First-principles data

PBEsol run on hexagonal CdSiSe2 in P-6m2 finished: electronic density of states near the Fermi level (within about 0.2 eV) = 0.267 states/eV per atom